Relaxed structures from a DFT study of interstitial In near the interface of amorphous SiO2 on amorphous InGaZnO4 (model 2)

They can include metastable forms and reference structures, such as a clean host or a free molecule. Learned potentials proposed many of the starting structures, and made any amorphous part.

A periodic cell (Ga20In21O150Si35Zn20, charge +3), relaxed in r2SCAN:
246
Lattice="11 0 0 0 11 0 0 0 26.7144" pbc="T T T"
O 4.736 3.212 0.014
In 10.959 9.021 0.038
In 8.399 5.833 0.122
Zn 9.006 1.17 0.244
O 6.978 1.492 0.202
O 3.498 9.041 0.162
Zn 10.735 3.529 0.615
O 7.233 3.985 0.587
O 6.679 6.922 0.752
Zn 5.847 0.178 0.908
O 6.739 9.489 0.916
O 9.702 10.534 0.984
Ga 2.519 10.491 1.094
Zn 2.652 7.543 1.234
O 9.696 7.786 1.277
Zn 2.37 2.52 1.719
O 3.924 6.209 1.714
O 4.199 0.06 1.784
O 1.421 9.155 1.835
O 9.599 2.424 1.893
O 1.045 4.062 2.028
O 9.082 5.331 2.143
O 1.582 0.827 2.168
In 8.451 9.221 2.237
Zn 10.695 6.565 2.345
Zn 10.555 0.671 2.429
In 7.9 3.454 2.599
In 5.709 6.618 2.583
O 1.454 6.804 2.996
O 3.447 3.255 3.095
In 2.798 5.203 3.179
O 6.625 2.025 3.417
Ga 4.571 10.253 3.43
O 7.446 7.635 3.451
O 8.964 10.793 3.543
Ga 1.627 8.566 3.636
In 0.024 3.509 3.736
O 6.764 5.062 3.683
O 3.538 8.744 3.723
O 6.366 10.197 3.774
Ga 8.492 6.003 3.863
Zn 4.836 2.376 4.037
Zn 1.939 0.763 4.178
Ga 7.406 0.658 4.399
O 0.233 1.606 4.404
O 4.445 6.213 4.424
O 3.852 0.6 4.486
O 9.18 4.072 4.459
O 10.028 6.795 4.49
O 0.921 9.964 4.66
Zn 6.88 8.673 5.078
Zn 10.119 0.048 5.157
O 1.513 4.573 5.154
Ga 5.744 5.131 5.353
Ga 3.74 7.681 5.428
O 1.82 7.724 5.589
O 8.655 1.303 5.67
O 4.598 3.611 5.679
O 5.035 8.98 5.981
Ga 2.79 3.562 6.125
In 0.252 6.262 6.087
O 8.317 9.507 6.09
O 6.714 6.722 6.167
O 6.175 0.924 6.276
O 2.492 1.744 6.447
In 9.066 3.223 6.427
O 7.053 4.194 6.44
In 4.292 0.05 6.488
Ga 1.124 9.381 6.475
O 4.068 6.6 7.004
O 10.98 10.847 7.014
Zn 6.136 2.654 7.242
O 9.578 5.278 7.199
Zn 7.862 0.334 7.251
Ga 7.76 5.737 7.335
O 2.7 9.848 7.294
Ga 0.932 1.354 7.382
O 10.873 2.856 7.502
Zn 5.605 7.745 7.469
O 10.913 8.236 7.525
Ga 9.108 8.761 7.509
O 2.734 4.043 7.961
O 8.055 2.228 8.145
O 1.2 6.098 8.185
Ga 3.098 5.924 8.346
Zn 0.679 4.252 8.466
O 8.305 7.386 8.482
O 4.42 0.56 8.607
O 8.488 10.098 8.728
Zn 3.354 2.358 8.864
O 5.419 2.96 9.037
O 1.603 1.35 9.135
O 7.206 5.199 9.103
O 5.482 8.65 9.098
Ga 0.79 7.698 9.248
In 3.598 9.65 9.156
O 2.725 7.673 9.607
Zn 10.139 10.423 9.683
Ga 8.587 2.711 9.781
O 4.252 5.653 9.806
Ga 8.818 6.031 9.776
Ga 5.699 4.529 9.946
O 0.752 9.464 10.039
In 7.263 8.803 10.141
O 9.391 4.298 10.333
In 5.302 1.218 10.435
O 9.806 1.349 10.359
O 10.588 6.802 10.41
Ga 0.584 1.932 10.507
O 1.057 3.789 10.593
O 3.723 2.622 10.935
O 7.33 2.134 11.129
Ga 3.891 7.053 11.081
O 3.699 10.619 11.07
O 8.106 7.005 11.199
O 6.434 10.543 11.23
O 9.085 9.53 11.324
Ga 2.668 3.943 11.517
Zn 10.785 4.987 11.501
O 5.527 7.76 11.813
In 1.765 10.119 11.784
In 8.296 0.358 11.877
O 5.901 4.65 11.852
O 0.906 1.058 12.053
O 3.17 5.648 12.209
In 9.864 7.808 12.288
O 2.987 8.354 12.318
In 4.844 9.621 12.555
Zn 7.084 3.247 12.672
In 6.892 6.32 12.734
O 0.21 6.037 13.038
Zn 1.904 7.047 13.19
O 0.404 8.941 13.273
O 2.362 3.572 13.373
O 8.215 4.56 13.538
In 4.38 4.393 13.662
O 8.594 0.681 13.836
O 5.591 2.681 13.814
O 8.412 7.343 13.828
O 2.15 10.74 13.924
O 5.399 10.983 13.927
In 1.243 1.741 13.97
O 10.477 3.25 14.007
O 5.421 6.087 14.305
Si 0.953 9.839 14.537
Si 5.274 1.338 14.738
Si 9.146 3.911 14.699
In 0.883 4.756 14.698
O 10.891 0.027 14.976
Si 9.237 10.938 15.096
O 3.728 1.642 15.221
O 2.025 6.431 15.184
O 8.952 9.365 15.243
Si 8.14 7.99 15.291
O 3.94 8.094 15.388
O 6.527 8.176 15.421
Si 5.269 7.174 15.532
O 8.193 3.019 15.613
O 1.531 2.97 15.729
O 9.906 4.99 15.79
O 1.399 8.917 15.766
O 6.23 1.369 16.053
O 3.948 4.09 16.132
Si 2.481 7.748 16.064
Si 3.048 2.694 16.243
O 8.775 0.623 16.463
O 8.605 7.084 16.53
Si 7.696 1.812 16.581
O 5.194 6.306 16.883
Si 9.348 5.806 17.17
Si 4.69 4.87 17.424
O 2.65 7.615 17.635
O 2.985 2.092 17.694
O 5.926 4.004 17.909
O 8.359 4.864 17.985
O 7.755 2.286 18.112
O 10.533 6.278 18.142
O 0.639 0.869 18.417
Si 7.359 3.763 18.628
O 3.617 4.975 18.596
Si 1.884 1.857 18.855
Si 2.597 8.006 19.223
O 1.272 3.278 19.294
O 9.783 9.848 19.261
O 2.999 9.541 19.485
Si 10.778 0.107 19.592
Si 10.839 6.651 19.729
O 1.117 7.624 19.716
O 2.807 1.166 19.982
Si 3.777 5.512 20.145
O 3.634 7.109 20.052
O 7.34 3.84 20.22
O 9.877 1.203 20.393
O 9.656 7.506 20.427
O 0.096 5.261 20.525
Si 9.226 9.06 20.621
O 0.917 10.542 20.606
Si 2.515 10.678 20.551
Si 1.2 4.08 20.706
O 5.239 5.242 20.691
O 2.631 4.786 21.004
O 7.64 9.104 20.983
Si 6.433 4.457 21.428
Si 9.339 0.647 21.834
O 0.934 2.962 21.838
O 9.78 10.037 21.845
O 7.718 0.59 21.929
O 3.139 10.588 22.005
Si 7.179 10.062 22.246
O 5.777 3.267 22.29
O 7.273 5.486 22.306
O 5.588 9.924 22.33
O 10.002 1.562 22.981
Si 4.348 10.649 23.056
Si 0.422 2.311 23.224
O 9.571 5.008 23.439
O 8.753 7.427 23.376
O 4.845 1.12 23.486
Si 8.21 5.902 23.558
Si 5.262 2.657 23.674
O 7.793 9.766 23.726
O 1.352 1.253 24.054
O 3.908 3.393 24.238
O 0.427 3.502 24.3
O 0.896 6.028 24.303
Si 8.822 8.694 24.385
O 3.817 9.911 24.382
Si 10.731 4.922 24.534
O 6.426 2.873 24.797
O 3.182 7.338 24.829
O 10.27 9.19 24.828
O 7.526 5.666 24.974
Si 2.013 6.379 25.417
O 5.545 8.335 25.448
Si 3.96 8.657 25.374
Si 1.18 1.274 25.679
Si 3.431 3.545 25.768
O 8.127 8.223 25.808
O 2.692 4.966 25.972
O 10.209 4.94 26.096
O 10.765 1.837 26.247
O 2.364 2.357 26.305
O 1.496 10.806 26.277
Si 6.349 2.954 26.416
Si 6.695 8.264 26.545
O 1.264 7.16 26.625

A periodic cell (Ga20In21O150Si35Zn20, charge +2, net moment 1 μB), relaxed in r2SCAN:
246
Lattice="11 0 0 0 11 0 0 0 26.7144" pbc="T T T"
O 4.71 3.219 0.024
In 10.959 9.057 0.009
In 8.394 5.881 0.11
O 3.458 9.091 0.07
Zn 8.999 1.204 0.24
O 6.97 1.534 0.191
Zn 10.718 3.558 0.614
O 7.196 4.038 0.594
O 6.635 6.962 0.726
Zn 5.852 0.215 0.89
O 6.75 9.528 0.888
O 9.715 10.567 0.969
Ga 2.518 10.524 1.077
Zn 2.66 7.586 1.201
O 9.696 7.814 1.238
Zn 2.353 2.552 1.738
O 3.932 6.269 1.721
O 4.214 0.049 1.758
O 9.562 2.442 1.832
O 1.449 9.172 1.818
O 1.032 4.093 2.018
O 9.085 5.371 2.101
O 1.612 0.846 2.157
In 8.462 9.255 2.214
Zn 10.711 6.619 2.325
Zn 10.566 0.723 2.426
In 7.899 3.487 2.576
In 5.71 6.683 2.595
O 1.468 6.846 2.994
O 3.472 3.306 3.063
In 2.814 5.25 3.182
O 6.634 2.043 3.385
O 7.463 7.676 3.436
Ga 4.59 10.272 3.416
O 8.972 10.806 3.532
Ga 1.686 8.608 3.626
O 6.766 5.108 3.669
O 3.589 8.752 3.713
In 0.05 3.582 3.765
Ga 8.503 6.037 3.824
O 6.383 10.211 3.774
Zn 4.848 2.407 4.016
Zn 1.95 0.831 4.22
O 0.191 1.629 4.279
Ga 7.413 0.68 4.376
O 9.162 4.11 4.401
O 10.056 6.824 4.42
O 3.89 0.628 4.461
O 4.454 6.248 4.464
O 0.974 10.008 4.64
Zn 10.124 0.088 5.142
O 1.554 4.641 5.091
Zn 6.926 8.711 5.101
Ga 5.771 5.164 5.35
Ga 3.774 7.704 5.485
O 8.646 1.335 5.637
O 4.631 3.634 5.64
O 1.873 7.784 5.587
In 0.315 6.358 6.015
O 5.057 9.013 5.993
Ga 2.804 3.595 6.094
O 8.338 9.582 6.121
O 6.732 6.797 6.151
O 6.188 0.995 6.272
O 2.425 1.774 6.29
In 9.005 3.253 6.357
In 4.324 0.086 6.47
O 7.069 4.287 6.466
Ga 1.162 9.49 6.471
O 0.014 10.954 6.949
O 9.614 5.367 7.057
O 4.073 6.65 7.13
Zn 6.128 2.726 7.241
Zn 7.87 0.419 7.269
O 10.883 3.006 7.29
Ga 7.826 5.871 7.319
O 2.744 9.902 7.303
Ga 0.91 1.495 7.365
Zn 5.643 7.791 7.497
O 10.96 8.318 7.464
Ga 9.174 8.908 7.56
O 2.829 4.045 7.882
O 8.077 2.321 8.145
O 1.14 6.106 8.193
Zn 10.957 4.547 8.407
Ga 3.014 5.843 8.361
O 8.393 7.476 8.462
O 4.479 0.628 8.582
Zn 3.385 2.399 8.83
O 8.517 10.212 8.772
O 5.389 3.086 9.03
O 1.642 1.53 9.063
O 7.233 5.391 9.066
O 5.575 8.791 9.061
Ga 0.771 7.8 9.205
In 3.665 9.7 9.156
O 2.715 7.713 9.598
Ga 8.677 2.739 9.815
Ga 5.789 4.657 9.882
Ga 8.802 6.215 9.868
Zn 10.034 10.661 9.94
O 9.628 4.448 10.008
O 4.012 5.429 10.017
O 0.639 9.552 9.986
In 7.282 8.995 10.209
O 10.042 1.591 10.304
In 5.448 1.291 10.355
O 10.567 6.963 10.388
Ga 0.787 2.158 10.546
O 7.375 2.157 11.042
O 3.708 2.404 11.02
O 1.371 3.895 10.988
O 3.638 10.622 11.053
Ga 3.678 7.128 11.172
O 8.069 7.177 11.288
O 6.311 10.584 11.334
Ga 3.238 4.201 11.41
Zn 0.097 5.278 11.351
O 8.966 9.81 11.476
O 6.112 4.809 11.669
O 5.381 7.734 11.727
In 1.667 10.133 11.701
O 1.177 1.163 12.008
In 7.917 0.566 12.336
O 2.847 5.851 12.311
O 2.85 8.428 12.348
In 9.72 8.066 12.438
In 4.721 9.574 12.549
In 6.784 6.437 12.839
Zn 6.173 3.43 12.98
O 10.94 6.305 13.016
In 2.833 1.791 13.087
O 4.043 3.664 13.158
Zn 1.574 7.338 13.341
O 0.433 9.16 13.345
O 6.252 1.633 13.532
O 9.766 3.489 13.719
O 2.403 10.798 13.821
O 8.282 7.558 13.976
O 8.555 0.106 14.144
O 7.401 4.704 14.079
In 3.635 5.356 14.267
O 5.321 10.343 14.292
In 0.411 4.547 14.394
O 5.269 6.67 14.386
Si 1.131 10.114 14.55
Si 5.588 0.827 14.794
O 1.973 2.936 14.767
Si 8.655 3.954 14.787
O 0.029 0.127 15.118
O 4.134 1.622 15.091
O 2.277 6.728 15.162
Si 9.469 10.76 15.388
Si 8.238 8.015 15.549
O 8.023 2.832 15.734
O 9.335 9.171 15.728
Si 5.377 7.468 15.826
O 1.576 9.159 15.771
Si 3.139 2.66 15.866
O 9.7 4.821 15.875
O 6.691 8.373 15.886
O 4.107 8.437 15.98
O 3.964 4.104 16.129
O 6.374 0.912 16.202
Si 2.574 7.983 16.205
O 8.98 0.555 16.7
Si 7.753 1.586 16.725
O 8.531 6.895 16.661
O 5.252 6.269 16.927
O 2.552 2.122 17.221
Si 9.309 5.648 17.28
Si 4.729 4.834 17.442
O 2.391 7.603 17.739
O 5.923 3.911 17.925
O 7.678 2.113 18.243
O 8.384 4.695 18.16
O 10.514 6.169 18.216
O 0.482 0.844 18.322
Si 1.755 1.837 18.593
O 3.63 4.925 18.591
Si 7.321 3.612 18.701
O 1.225 3.233 19.204
Si 2.487 7.958 19.322
O 9.813 9.772 19.288
Si 10.719 0.108 19.564
O 2.841 1.123 19.556
O 2.939 9.479 19.577
Si 10.783 6.56 19.798
O 1.044 7.557 19.903
Si 3.747 5.455 20.138
O 3.576 7.048 20.07
O 7.255 3.708 20.292
O 9.776 1.169 20.359
Si 2.522 10.791 20.434
O 9.583 7.431 20.463
Si 1.174 3.98 20.649
O 0.049 5.154 20.574
Si 9.214 9.007 20.635
O 0.924 10.72 20.593
O 5.201 5.209 20.719
O 2.598 4.691 20.96
O 7.622 9.091 20.976
Si 6.37 4.396 21.461
Si 9.311 0.615 21.821
O 0.951 2.828 21.76
O 9.773 10.008 21.843
O 7.692 0.572 21.936
O 3.208 10.936 21.865
Si 7.141 10.049 22.227
O 5.686 3.213 22.311
O 7.222 5.423 22.333
O 5.545 9.941 22.274
O 9.991 1.531 22.957
Si 4.319 10.693 22.999
Si 0.42 2.269 23.18
O 9.55 5.009 23.418
O 8.709 7.413 23.352
O 4.887 1.066 23.64
Si 8.18 5.883 23.552
Si 5.233 2.635 23.724
O 7.745 9.742 23.707
O 1.342 1.237 24.047
O 0.43 3.505 24.204
O 3.684 9.817 24.191
O 3.864 3.362 24.253
O 0.889 6.023 24.291
Si 8.79 8.681 24.36
Si 10.723 4.911 24.498
O 6.408 2.936 24.81
O 3.202 7.289 24.828
O 10.239 9.177 24.799
O 7.513 5.668 24.977
Si 3.926 8.669 25.297
Si 2 6.37 25.412
O 5.528 8.434 25.406
Si 1.151 1.286 25.669
Si 3.399 3.537 25.783
O 8.099 8.217 25.786
O 2.659 4.956 25.986
O 10.195 4.93 26.056
O 10.741 1.874 26.203
O 2.338 2.351 26.307
O 1.453 10.817 26.272
Si 6.329 2.997 26.429
Si 6.665 8.302 26.52
O 1.26 7.178 26.607
